DFT results

HSE06 predicts that the Ga_{B} defect in cubic BAs in F-43m has an only thermodynamically stable charge state of 0.00 e. r2SCAN-D4/SMD//B3LYP-D4 gives the aqueous oxidation of the Si-Si bond of SiH2(OH)-Si(SiH3)(GeH3)2 (a cluster model of SiGe) by peracetic acid (3 further explicit waters, etchant at 1 mol/L, multistep oxidation) (remark: this method missed its lab check) an effective activation Gibbs energy at 25 °C (maximum rise above the lowest preceding minimum, reactants included) of 73.4 kJ/mol and a log10 of the pseudo-first-order Eyring rate constant per bond in s⁻¹ at 25 °C and 1 mol/L etchant of -0.1. ωB97M-V//ωB97X-D3(BJ) predicts that gaseous Mn(MeCp)(CO)2⁺ (cation of: dicarbonyl(methylcyclopentadienyl)manganese) has a spin multiplicity of the ground state of 4. HSE06 gives the Te_{O} defect in β-Ga2O3 in C2/m (O site, CN = 4 (Ga), d_avg = 2.01 Å, M = 0 μB (q = +6), 1 μB (q = +5), metastable at q = +5) (remark: it has rearranged away from the named sites; the same atoms are lower as another defect; one charge is never the lowest (negative U); an unsure charge correction; from an extrapolated curve; such values missed their lab check) a reorganization energy in charge state +5, from the optimized geometry of charge state +6 of 1.74 eV. HSE06 on r2SCAN geometries predicts that an O atom (bonded to 2 In and 1 Zn; 3.66 Å from the defect) at interstitial H (charge -1; as a hydroxyl; nearest metals Ga at 2.4 Å, In at 2.6 Å, In at 2.7 Å, In at 2.8 Å and In at 3.2 Å) in amorphous 4:1:1 indium-gallium-zinc oxide (remark: such values missed their lab check; a learned potential made the glass; metals trap two of the electrons, and in HSE06 such forms are almost never as stable as charge +1; includes a lasting rearrangement of the glass) has a C_Q(¹⁷O) of 4.16 MHz. r2SCAN+rVV10 predicts that wurtzite AlN with B on 4.17% of the cation sites ((0001) film at -3% biaxial strain, one quasi-random Al46B2N48 cell, uniform polarization reversal through the layered hexagonal structure) has a c-axis spontaneous polarization, half the polarization change on switching of 151.8 μC/cm2, an average displacement of the anions with respect to the cations of 1.268 angstrom and an effective charge of an anion over its travel of -2.90 e. RPBE + transition-state theory with a kT/h prefactor gives an O vacancy near the interface of amorphous Al2O3 on amorphous InGaZnO4 (6.4 Å into the amorphous InGaZnO4 from interface 1, total charge 0, reaction: the O vacancy + H2 → 2 H on its cations) (remark: one path at one site in one model; an end point may not be fully relaxed; more than one step, with one saddle converged; the path dips below its end; not checked against measurements) a log10 k_−1 (k_−1 in s⁻¹, reverse step, ZPE-corrected) at 125 °C of 6.7 and a log10 k_−1 (k_−1 in s⁻¹, reverse step, ZPE-corrected) at 400 °C of 9.5. r2SCAN ΔSCF gives an O atom (neighbours In at 2.03 Å (which has 6 O), In at 2.04 Å (6 O), In at 2.05 Å (6 O); 3.25 Å from the defect) at interstitial H (charge -1; as H on metal; nearest metals In at 1.8 Å, In at 2.1 Å, Ga at 2.9 Å, In at 3.6 Å and In at 3.7 Å) in amorphous 10:1:1 indium-gallium-zinc oxide (remark: not checked against measurements; a learned potential made the glass; usually not the lowest form at this charge; without the cell's charged background, about 0.2 eV higher per unit of positive charge) an O 1s chemical shift in binding energy, referenced to the average of all O sites in the defect-free film of -0.83 eV.